Compound	System	Method	CBM depth below vacuum [eV]
InS	2D slab, 2L, θ = 180°, S atop S	PBE+D3(BJ)	4.63